Calculated properties

zinc telluride, tellurium–zinc divacancy (V_{Te}–V_{Zn}), lowest-energy configuration for each charge state by DD-r2SCAN (remark: not checked against measurements) → lowest eigenvalue of the elastic dipole tensor in charge state -2, with the Fermi level at the VBM (positive for lattice expansion) -14.6 eV, intermediate principal value of the force dipole tensor (elastic dipole, positive for dilation of the crystal) in the -2 charge state, EF at the valence band top -8.6 eV, elastic dipole tensor, max. principal value (q = -2, EF at VBM, > 0 for expansion) -7.2 eV
cubic yttrium oxide, indium interstitial (Inᵢ), in the energetically most favorable arrangement on its migration route by PBEsol (remark: not checked against measurements) → lowest eigenvalue of the elastic dipole tensor in charge state +1, with the Fermi level at the VBM (positive for lattice expansion) 14.4 eV, intermediate principal value of the force dipole tensor (elastic dipole, positive for dilation of the crystal) in the +1 charge state, EF at the valence band top 14.4 eV, elastic dipole tensor, max. principal value (q = +1, EF at VBM, > 0 for expansion) 23.7 eV
cadmium telluride, fluorine-for-tellurium substitution (F_{Te}), lowest-energy configuration for each charge state by r2SCAN (remark: not checked against measurements) → lowest eigenvalue of the elastic dipole tensor in charge state +1, with the Fermi level at the VBM (positive for lattice expansion) -1.8 eV, intermediate principal value of the force dipole tensor (elastic dipole, positive for dilation of the crystal) in the +1 charge state, EF at the valence band top 2.2 eV, elastic dipole tensor, max. principal value (q = +1, EF at VBM, > 0 for expansion) 3.0 eV
rhombohedral LaAlO3 (space group R-3c), F on O's site next to a vacancy of La, in its lowest form at each charge by HSEsol (remark: rough, as the host's stress is far from linear; not checked against measurements) → lowest eigenvalue of the elastic dipole tensor in charge state -2, with the Fermi level at the VBM (positive for lattice expansion) -7.6 eV, intermediate principal value of the force dipole tensor (elastic dipole, positive for dilation of the crystal) in the -2 charge state, EF at the valence band top 1.3 eV, elastic dipole tensor, max. principal value (q = -2, EF at VBM, > 0 for expansion) 5.4 eV
aluminum arsenide, complex of a beryllium-for-aluminum substitution and an oxygen-for-arsenic substitution (Be_{Al}–O_{As}), lowest-energy configuration for each charge state by r2SCAN (remark: not checked against measurements) → minimum principal component of the elastic dipole tensor for q = 0 (positive = expansive) -18.8 eV, intermediate eigenvalue of the elastic dipole tensor in charge state 0 (positive for lattice expansion) -18.8 eV, maximum eigenvalue of the elastic dipole tensor Pij for q = 0 (positive = expansive) -4.4 eV
zinc oxide, complex of a fluorine-for-oxygen substitution and a tin-for-zinc substitution (F_{O}–Sn_{Zn}), lowest-energy configuration for each charge state by HSE06 (remark: the pair may not be bound; not checked against measurements) → lowest eigenvalue of the elastic dipole tensor in charge state +3, with the Fermi level at the VBM (positive for lattice expansion) 17.4 eV, intermediate principal value of the force dipole tensor (elastic dipole, positive for dilation of the crystal) in the +3 charge state, EF at the valence band top 24.2 eV, elastic dipole tensor, max. principal value (q = +3, EF at VBM, > 0 for expansion) 24.2 eV
wurtzite beryllium oxide, germanium interstitial (Geᵢ), in the energetically most favorable arrangement on its migration route by PBEsol (remark: a rival form or path lies close; not checked against measurements) → minimum principal component of the elastic dipole tensor for q = 0 (positive = expansive) 26.8 eV, intermediate eigenvalue of the elastic dipole tensor in charge state 0 (positive for lattice expansion) 35.4 eV, maximum eigenvalue of the elastic dipole tensor Pij for q = 0 (positive = expansive) 38.6 eV
ordered Hf₀.₅Zr₀.₅O₂ (space group #7), complex of a carbon-for-oxygen substitution and an yttrium-for-hafnium substitution (C_{O}–Y_{Hf}), atomically ordered alloy, global-minimum geometry for each charge state q by HSE06 (remark: not checked against measurements) → lowest eigenvalue of the elastic dipole tensor in charge state +1, with the Fermi level at the VBM (positive for lattice expansion) 8.0 eV, intermediate principal value of the force dipole tensor (elastic dipole, positive for dilation of the crystal) in the +1 charge state, EF at the valence band top 16.0 eV, elastic dipole tensor, max. principal value (q = +1, EF at VBM, > 0 for expansion) 22.7 eV
germanium, aluminum-vacancy complex (Al_{Ge}–V_{Ge}), lowest-energy configuration for each charge state by HSE06 → lowest eigenvalue of the elastic dipole tensor in charge state -3, with the Fermi level at the VBM (positive for lattice expansion) -26.2 eV, intermediate principal value of the force dipole tensor (elastic dipole, positive for dilation of the crystal) in the -3 charge state, EF at the valence band top -4.0 eV, elastic dipole tensor, max. principal value (q = -3, EF at VBM, > 0 for expansion) -4.0 eV
ferroelectric orthorhombic hafnium oxide, complex of a tantalum-for-hafnium substitution and the hydrogen interstitial (Ta_{Hf}–Hᵢ), lowest-energy configuration for each charge state by HSE06 (remark: not checked against measurements) → minimum principal component of the elastic dipole tensor for q = 0 (positive = expansive) -4.4 eV, intermediate eigenvalue of the elastic dipole tensor in charge state 0 (positive for lattice expansion) -1.2 eV, maximum eigenvalue of the elastic dipole tensor Pij for q = 0 (positive = expansive) 0.9 eV
4H-silicon carbide, complex of a gallium-for-silicon substitution and a carbon interstitial (Ga_{Si}–Cᵢ), lowest-energy configuration for each charge state by DD-r2SCAN (remark: not checked against measurements) → lowest eigenvalue of the elastic dipole tensor in charge state +1, with the Fermi level at the VBM (positive for lattice expansion) 15.8 eV, intermediate principal value of the force dipole tensor (elastic dipole, positive for dilation of the crystal) in the +1 charge state, EF at the valence band top 19.5 eV, elastic dipole tensor, max. principal value (q = +1, EF at VBM, > 0 for expansion) 29.6 eV
cuprous oxide (space group #224), nickel interstitial (Niᵢ), in the energetically most favorable arrangement on its migration route by r2SCAN (remark: a rival form or path lies close; not checked against measurements) → minimum principal component of the elastic dipole tensor for q = 0 (positive = expansive) -0.7 eV, intermediate eigenvalue of the elastic dipole tensor in charge state 0 (positive for lattice expansion) 1.3 eV, maximum eigenvalue of the elastic dipole tensor Pij for q = 0 (positive = expansive) 5.0 eV
indium phosphide, complex of a cadmium-for-indium substitution and an oxygen-for-phosphorus substitution (Cd_{In}–O_{P}), lowest-energy configuration for each charge state by HSE06 → minimum principal component of the elastic dipole tensor for q = 0 (positive = expansive) -7.9 eV, intermediate eigenvalue of the elastic dipole tensor in charge state 0 (positive for lattice expansion) -7.9 eV, maximum eigenvalue of the elastic dipole tensor Pij for q = 0 (positive = expansive) -2.2 eV
zircon-type hafnium silicate, complex of a phosphorus-for-silicon substitution and a titanium-for-hafnium substitution (P_{Si}–Ti_{Hf}), lowest-energy configuration for each charge state by r2SCAN (remark: the supercell may bias an open shell's anisotropy; not checked against measurements) → minimum principal component of the elastic dipole tensor for q = 0 (positive = expansive) -8.1 eV, intermediate eigenvalue of the elastic dipole tensor in charge state 0 (positive for lattice expansion) -3.7 eV, maximum eigenvalue of the elastic dipole tensor Pij for q = 0 (positive = expansive) -3.4 eV
low quartz (silica), complex of a hafnium-for-silicon substitution and an oxygen interstitial (Hf_{Si}–Oᵢ), lowest-energy configuration for each charge state by r2SCAN (remark: depends on the cell's size; not checked against measurements) → lowest eigenvalue of the elastic dipole tensor in charge state -2, with the Fermi level at the VBM (positive for lattice expansion) 1.2 eV, intermediate principal value of the force dipole tensor (elastic dipole, positive for dilation of the crystal) in the -2 charge state, EF at the valence band top 13.2 eV, elastic dipole tensor, max. principal value (q = -2, EF at VBM, > 0 for expansion) 16.1 eV
rutile SnO2 (space group P42/mnm), Al on Sn's site next to Ga on Sn's site, in its lowest form at each charge by DD-r2SCAN (remark: the pair may not be bound; not checked against measurements) → lowest eigenvalue of the elastic dipole tensor in charge state -2, with the Fermi level at the VBM (positive for lattice expansion) -21.9 eV, intermediate principal value of the force dipole tensor (elastic dipole, positive for dilation of the crystal) in the -2 charge state, EF at the valence band top -13.5 eV, elastic dipole tensor, max. principal value (q = -2, EF at VBM, > 0 for expansion) -12.9 eV